First-principles data

DFT-LDA run on α-vanadium pentoxide finished: average electron effective mass = 2.79 m_e